Computed values

Calculations on cubic SrNaSb (No. 216) with MS2 yield a calculated smallest direct gap of 1.999 eV.
Calculations on tetragonal Ge₂Si (No. 119) ([001], [110] shear strain component = +1.5%) with vdW-DF-cx yield a calculated smallest direct gap of 0.493 eV.